At the r2SCAN with HSE06 band edges level, Sb on Ge's site in SrGa2Ge2O8 (P21/c) (site 4e at 0.44 0.7 0.06) shows a FWHM at 300 K of the luminescence from hole capture by a centre of charge 0 of 0.81 eV. According to r2SCAN with HSE06 band edges, a Vac_Mg center in kieserite (MgSO4·H2O) has an emission FWHM at 300 K for electron capture in charge state -1 of 0.96 eV. According to r2SCAN with HSE06 band edges, a Vac_O center in NaPr(SeO4)2 (P-1) (Wyckoff 2i, at 0.44 0.41 0.18 in direct coordinates) (remark: further charges may be stable) has an emission FWHM at 300 K for electron capture in charge state +1 of 0.68 eV. According to r2SCAN+rVV10 with HSE06 band edges, a Fe_Ge center in Ba2GeS4 (Pnma) (remark: The perfect crystal gains by a distortion that a defect or a carrier set off in another calculation, so it is probably unstable at 0 K, and these numbers are for the undistorted form) has an emission FWHM at 300 K for electron capture in charge state 0 of 0.42 eV.